Computed values

| formula | space group | system | functional | remark | result | measured |
|---|---|---|---|---|---|---|
| (110) tetragonal TiVC2 surface | No. 123 | 12.6 Å film | GGA-PBE | - | density of states within about 0.2 eV of the Fermi energy 0.360 states/eV per atom | - |
| rhombohedral ZrTi2Cr2N5 | No. 160 | - | GGA-PBEsol | - | unit-cell parameter a 3.019 Å; c-axis length 35.97 Å | - |
| cubic palladium (Pd) | No. 225 | (001) surface plane, 7.7 Å film | GGA-PBE | - | electron work function 4.94 eV | Pd (Fm-3m): work function 5.12 eV (given as chemical potential of solid metal) |
| (11-20) rhombohedral LiGaAsI surface | No. 160 | 12.4 Å film | r²SCAN | doubtful: it includes the strain energy of another functional's geometry | surface energy per unit area 0.39 J m⁻² | - |
| Hf2ZrTiO8 | I-42m | neutral O vacancy (3-fold site), 24-atom cell, from the pure elements | GGA-PBE | doubtful | defect formation energy 5.90 eV | - |
| HfVS4 | P2/m | sheet, 4 layers | PBE+D3(BJ) | - | magnetic moment 0.17 μB/atom | - |
| (110) gamma-titanium aluminide surface | No. 123 | 10.0 Å film | GGA-PBE | - | density of states within about 0.2 eV of the Fermi energy 0.902 states/eV per atom | - |
| trigonal NbMoN2 | No. 164 | In_Mo, 1 in 8 | GGA-PBEsol | - | density of states within about 0.4 eV of the Fermi energy 0.381 states/eV per atom | - |
| (110) tetragonal InAlSb2 surface | No. 122 | 6.7 Å film | HSE06@PBE | - | electron affinity 4.45 eV | - |
| LaNiBP | P4/nmm | (100) surface, 12.1 Å film | r²SCAN | - | electron work function 3.26 eV | - |
| monoclinic ZrGeSi4N8 | No. 6 | - | PW91 | - | calculated Eg 2.58 eV | - |
| orthorhombic PtPdSi2 | No. 31 | Zn_Pt, 12.5% Zn | LAK | - | density of states within about 0.4 eV of the Fermi energy 0.255 states/eV per atom | - |
| InAl3AsSb3 | R3m | Hg substituting for In, 1 in 4 | r²SCAN | doubtful: the moment doesn't fit the electron count, so bands are partly filled on this k-mesh | total magnetization of the cell 0.562 μB; maximum local spin moment 0.071 μB | - |
| monoclinic Ti2TaNbSi8 | No. 6 | - | WC | - | density of states within about 0.4 eV of the Fermi energy 0.411 states/eV per atom | - |
| cubic Li3NbS4 | No. 215 | - | PBE+D2 | - | ΔEf -1.21 eV atom⁻¹ | - |
| Ba2TiSnO6 | Pmm2 | V substituting for Ti, 1 in 4 | GGA-PBE | - | unit-cell parameter a 4.097 Å; lattice constant b 8.144 Å; c-axis length 4.173 Å; average bond length at the dopant site (5 nearest neighbors) 1.962 Å; change in average atomic volume -0.131 % | - |
| (111) vacancy-ordered double perovskite rubidium hexabromostannate surface | - | 18.4 Å film | rSCAN | - | electron affinity 4.90 eV | - |
| ZrTi3Te4P2 | - | neutral P vacancy (next to 4 Ti and 2 Zr) in a sheet, 20-atom cell | GGA-PBEsol | - | electron work function 4.92 eV | - |
| HfZrS3Se | - | P substituting for S (site 1 of 3) in a sheet, 8.33% P | DFT-LDA | - | geometric thickness (center to center of the outermost atoms) 3.144 Å; average bond length at the dopant site (3 nearest neighbors) 2.515 Å; ΔA_atom/A_atom -1.146 % | - |
| hexagonal K5AuPAs | No. 186 | v_Au^{0}, 32-atom cell, from the pure elements | SevenNet-l3i5 (machine-learned potential) | - | defect formation energy 2.06 eV | - |
| hexagonal Sc2OSSe | No. 186 | - | GGA-PBEsol | - | ΔEf -2.35 eV atom⁻¹ | - |
| monoclinic Al3In2P3Sb2 | No. 8 | - | r²SCAN | - | volume 25.9 Å³ per atom | - |
| (010) monoclinic Rh2Cu3Al5 surface | No. 8 | 4.1 Å film | GGA-PBE | - | density of states within about 0.2 eV of the Fermi energy 0.501 states/eV per atom | - |
| monoclinic SnGeSb4Te8 | No. 10 | - | r²SCAN | doubtful: the cells may differ in a second way, such as a distortion that only some of them made, so their differences needn't come from the stated change | energy relative to the composition-weighted average of GeSb2Te4 and SnSb2Te4 in their R-3m forms 2.509 meV per atom | - |
| trigonal Sn2SiGe3 | No. 156 | Ga_Sn (next to 3 Ge and 1 Si), 1 in 8 | rev-vdW-DF2 | - | density of states within about 0.4 eV of the Fermi energy 0.151 states/eV per atom | - |
| monoclinic GaAlInP2As | No. 8 | - | GFN1-xTB (tight binding) | - | volume 23.2 Å³ per atom | - |
| monoclinic HfZrN2 | No. 12 | - | PET-OMat-S (machine-learned potential) | - | ΔEf -1.82 eV atom⁻¹ | - |
| Si4H | - | sheet, with F for the outermost H | GGA-PBE | - | calculated minimum direct energy gap 1.466 eV | - |
| tetragonal Li4Ti2SiGeO10 | No. 115 | - | GGA-PBE | - | calculated Eg 3.49 eV | - |
| rhombohedral MgCdSnSiO6 | No. 146 | Sb_Mg, 1 in 4 | GGA-PBEsol | - | ΔE_sub 6.26 eV | - |
| (100) tetragonal TiVO4 surface | No. 119 | 7.5 Å film | DFT-LDA | - | density of states within about 0.2 eV of the Fermi energy 0.456 states/eV per atom; DOS spin polarization near EF 70.79 %; maximum local spin moment 0.980 μB | - |
| aluminum nitride (AlN) | - | 2D slab | HSE06@PBE | - | ionization potential (IP) 6.22 eV | - |